First-principles data

When an O atom (bonded to 1 Ga and 3 Zn at 1.86 to 2.08 Å) in underdense amorphous InGaZnO4 of density 5.53 g/cm³ (melt-quench model no. 5, without defects) is calculated with r2SCAN with semicore states (remark: such values missed their lab check; a learned potential made the glass; the sign means little, as η is near 1), the ¹⁷O quadrupolar coupling constant C_Q is 2.47 MHz.